Computed values

## Y3Rh2Au3, (10-10) film, about 12 Å thick (on the ordered crystal's own axes)
HISS results
workfunction: 3.35 eV

## UCuGa (space group P63/mmc), (11-20) surface, 4.6 Å film
DFT (PBEsol) results
magnetic moment per atom: 0.98 Bohr magnetons per atom

## Cs2AgCl7 (space group I4/mmm), (010) surface, 15.1 Å film
PBEsol+D3(BJ) results
IP: 6.60 eV

## TiCuAl₆ (space group P4/mmm)
r2SCAN meta-GGA results
unit cell dimension a: 3.897 Å
lattice constant c: 7.968 Å

## YRhAuAg (space group Pmmm), Hg-on-Au substitution (HgAu), on 1 of 8 sublattice sites
HSEsol results
remark: doubtful
average DOS within approximately ±0.4 eV of the Fermi level: 0.232 states/eV per atom

## ordered Hf₀.₂₅Zr₀.₁₂₅Ti₀.₆₂₅N (space group R3m)
r2SCAN meta-GGA results
unit cell dimension a: 3.087 Å
lattice constant c: 60.24 Å

## Ca₄BiTe₂Br (space group Cccm)
WC results
formation energy: -1.51 eV per atom

## ScVAu₄ (space group P4/mmm), (110) slab, 9.7 Å thick
DFT (PBEsol) results
surface energy per unit area: 1.29 J m⁻²

## YAlSi (space group P6̄2m), (101̄0) slab, 6.0 Å thick
DFT-LDA results
workfunction: 3.26 eV

## kesterite Cu2GeTe4Zn, B substitutional on Zn, 1 in every 5 substituted
r2SCAN meta-GGA results
substitutional energy: 2.65 eV

## Nb₄GeC₂Sb (space group P6̄m2), (112̄0) slab, 4.9 Å thick
r2SCAN+SOC results
workfunction: 4.03 eV

## Ba2ScO4 (space group I4/mmm), (001) surface, 13.2 Å film
DFT-LDA results
remark: doubtful: it includes the strain energy of another functional's geometry
surface energy per unit area: 0.63 J m⁻²